DFT results

With HSE12, we obtain for a neutral missing Ta atom (VTa) (next to 8 Ru, 4 Ta and 2 Ti) in Ti-Ta-Nb-Ru compound Ti3Ta2NbRu6 (P4mm) (24-atom cell) a N(E) within ~0.4 eV of EF of 0.197 states/eV per atom.

Calculations on neutral Ga on the Sn site (GaSn) in Ga-Al-Sn compound Ga6AlSn (P4/mmm) (32-atom cell) with HSE06 yield a N(E) within ~0.4 eV of EF of 0.426 states/eV per atom.

With PBEsol, we obtain for a neutral missing Ti atom (VTi) in Zr-Ti-In compound ZrTi2In5 (I4/mmm) (32-atom cell) a N(E) within ~0.4 eV of EF of 0.581 states/eV per atom.

Calculations on B-site Ga (GaB) in magnesium rhodium boride MgRh3B (Pm-3m) (25% Ga) with WC yield a N(E) within ~0.4 eV of EF of 0.802 states/eV per atom.